1. orthorhombic (Pca2_1) Hf0.5Zr0.5O2(001) ferroelectric capacitor with Cr(110) electrodes at zero bias, 8 cation planes thick, ordered alloy, bcc Cr strained to fit the film, abrupt single-domain model, polarization counted from cubic fluorite, polarized from bottom to top, with one O moved from the film's outermost layer into the electrode at the bottom interface, one per 79 Å², neutral cell: r2SCAN+rVV10 (remark: this method missed its lab check; the electrode is strained by up to 5.4%) energy to transfer that O atom into the electrode 3.04 eV
2. orthorhombic (Pca2_1) Hf0.5Zr0.5O2(001) ferroelectric capacitor with Hf(0001) electrodes at zero bias, 8 cation planes thick, ordered alloy, hcp Hf strained to fit the film, abrupt single-domain model, polarization counted from cubic fluorite, polarized from bottom to top, with one O moved from the film's outermost layer into the electrode at the top interface, one per 79 Å², neutral cell: RPBE on r2SCAN+rVV10 geometries (remark: the same calculation in r2SCAN+rVV10 missed its lab check; the electrode is strained by up to 5.1%) energy to transfer that O atom into the electrode -0.10 eV